Computed values

When Ru2NbIn in Fm-3m, #225 is calculated with DFT (r2SCAN), the intensity reflection coefficient at 450 nm is 67 %, the intensity reflection coefficient at 550 nm is 56 %, the intensity reflection coefficient at 633 nm is 56 % and the intensity reflection coefficient at 650 nm is 56 %.
When Ta4Mn3Co in Pmmm, #47 is calculated with DFT (r2SCAN), the intensity reflection coefficient at 450 nm is 57 %, the intensity reflection coefficient at 550 nm is 57 %, the intensity reflection coefficient at 633 nm is 57 % and the intensity reflection coefficient at 650 nm is 57 %.
When Pt2Ag8Au in C2/m is calculated with DFT (r2SCAN), the intensity reflection coefficient at 450 nm is 55 %, the intensity reflection coefficient at 550 nm is 62 %, the intensity reflection coefficient at 633 nm is 68 % and the intensity reflection coefficient at 650 nm is 68 %.
When La2Rh3PtGe4 in P-4m2, #115 is calculated with DFT (r2SCAN), the intensity reflection coefficient at 450 nm is 43 %, the intensity reflection coefficient at 550 nm is 42 %, the intensity reflection coefficient at 633 nm is 49 % and the intensity reflection coefficient at 650 nm is 51 %.